When the (100) facet of Zr2Co2Au [No. 127] (3.4 Å film) is calculated with LDA, the density of states within about 0.2 eV of the Fermi energy is 1.161 states/eV per atom, the spin polarization near the Fermi level is -23.72 % and the maximum local spin moment is 0.609 Bohr magnetons.

We ran r2SCAN on the (10-10) facet of HfN (hafnium mononitride) [No. 194] (10.8 Å film) and found that its surface energy is 2.25 J/m2.